Computed values

Formula  Symmetry  Theory  Result
InSc4C2S  P-6m2, hexagonal  DFT-r2SCAN  imaginary dielectric function ε2 (interband only) at 0.5 eV 5.6; imaginary dielectric function ε2 (interband only) at 0.75 eV 8.6; imaginary dielectric function ε2 (interband only) at 1 eV 17; imaginary dielectric function ε2 (interband only) at 1.25 eV 16; imaginary dielectric function ε2 (interband only) at 1.5 eV 11; imaginary dielectric function ε2 (interband only) at 2 eV 11
Pt6Ni2Co  Fmmm, orthorhombic  DFT-r2SCAN  mean atomic volume 14 Å^3/atom